DFT results

[DFT (PBEsol)] wurtzite GaN (space group P63mc), interstitial Al, charge +1: distance between Al and its 3 nearest N neighbours = 1.92 angstrom, 4th shortest Al–N interatomic distance = 1.99 angstrom, nearest-neighbor Al–Ga distance = 2.21 angstrom